Simulation summary

We ran rVV10 on Mg2CdSc6Zn3 (Cmmm) (remark: doubtful: it includes the strain energy of another functional's geometry) and found that its E_form is -0.2 eV/atom.